DFT results

crystal	case	method	remark	stable charge state q at E$_{F}$ = E$_{V}$ (amorphous InGaZnO$_{4}$) [e]	defect charge state with the Fermi level at the conduction band edge of amorphous InGaZnO$_{4}$ [e]
carbon substituting for oxygen together with added fluorine near the amorphous Al$_{2}$O$_{3}$/amorphous InGaZnO$_{4}$ interface	6.3 Å into the amorphous InGaZnO4 from interface 2	HISS	one site in one model; shallow levels aren't counted; includes a wider rearrangement of the stack	4	3
an O vacancy with added S near the interface of amorphous SiO2 on amorphous InGaZnO4 (model 2)	1.7 Å into the amorphous SiO2 from interface 1	HISS	one site in one model; shallow levels aren't counted	2	0.00